Calculated properties

formula & space group & theory & density of states within about 0.2 eV of the Fermi energy [states/eV per atom] \\
\hline
SrSn$_2$P$_2$ & #164 & PBEsol & 0.479 \\